First-principles data

As substituting for Si at the Σ3 (111)[1-10] symmetric tilt grain boundary in diamond-cubic Si, most stable site, charge +1, one solute atom per 1.16 nm² | DFT-r2SCAN (remark: no finite-size charge correction) | shortest As-Si distance from the solute 2.43 Å | Bader charge of solute As -1.18 e | Voronoi volume of the As solute 21.9 Å^3